Computed values

Nb<sub>3</sub>W<sub>2</sub>Si<sub>3</sub>C (space group #193) / r²SCAN+rVV10 / net spin moment 0.00 μB per atom
TiV<sub>3</sub>W<sub>6</sub>Hg<sub>2</sub> (space group #2) / r2SCAN meta-GGA / net spin moment 0.00 μB per atom
LuMgAlO<sub>4</sub> (space group #62) / r2SCAN meta-GGA / net spin moment 0.00 μB per atom
Bi<sub>10</sub>MnTe<sub>7</sub> (space group #164) / r²SCAN+rVV10 / net spin moment 0.00 μB per atom
WC-type MoP / r2SCAN meta-GGA / net spin moment 0.00 μB per atom
NASICON-type Na<sub>4</sub>Hf<sub>2</sub>Si<sub>3</sub>O<sub>12</sub> / r2SCAN meta-GGA / net spin moment 0.00 μB per atom
CsSc<sub>2</sub>ZrTe<sub>2</sub> (space group #123) / DFT (PBEsol) / net spin moment 0.00 μB per atom
Fe<sub>2</sub>ReIn (space group #63) / r2SCAN meta-GGA (remark: the magnetic order is undecided) / net spin moment 1.38 μB per atom
Mg<sub>9</sub>Te<sub>2</sub>Se<sub>5</sub>S<sub>2</sub> (space group #31) / r²SCAN+rVV10 / net spin moment 0.00 μB per atom
InAl<sub>4</sub>N<sub>5</sub> (space group #36) / HSEsol / net spin moment 0.00 μB per atom
LiCu<sub>2</sub>AsS<sub>4</sub> (space group #82) / HSEsol / net spin moment 0.00 μB per atom
Pb<sub>2</sub>ZnSi<sub>2</sub>O<sub>7</sub> (space group #15) / r2SCAN meta-GGA / net spin moment 0.00 μB per atom
LaBe<sub>2</sub>PN<sub>4</sub> (space group #152) / r2SCAN meta-GGA / net spin moment 0.00 μB per atom
Ca2SnTe3 (space group P-3m1) / HSE06+D3 / net spin moment 0.00 μB per atom
tetragonal CsGaSb₄Se₁₂Si₂ (space group I4̄2d) / r²SCAN+rVV10 / net spin moment 0.00 μB per atom
GeO<sub>2</sub> (space group #87) / HSE06 hybrid DFT / net spin moment 0.00 μB per atom